[DFT (r2SCAN)] Pd₅GaP (P4/mmm), indium at the gallium position (In_Ga), 1 in 4: ΔE_sub = -0.07 eV
[DFT (r2SCAN)] SrVCoP₂ (I4̄m2), nickel at the cobalt position (Ni_Co), 1 in 5: ΔE_sub = -0.45 eV
[DFT (r2SCAN)] red lead (Pb₃O₄), silver at the lead position (Ag_Pb) (3-fold site), 1 in 12: ΔE_sub = 3.30 eV
[DFT (r2SCAN)] jimboite (Mn₃B₂O₆), arsenic at the oxygen position (As_O) (site 2 of 2), 1 in 24 (remark: not the ground state; doubtful: the cell isn't fully relaxed): ΔE_sub = 6.05 eV